Q: What does PBEsol give for LaPdGe2Si in I4mm (+1% biaxial strain in the (100) plane) (remark: doubtful)?
A: The energy relative to the unstrained cell is 1.109 meV/atom.

Task: estimate the rigid-ion Morse (force field) result for TiGeO4 in I-4m2, no. 119 ((001)-plane biaxial strain: -3%, cell clamped out of plane).
Answer: energy relative to the unstrained cell 37.64 meV/atom and mean in-plane stress, positive in tension -20.34 GPa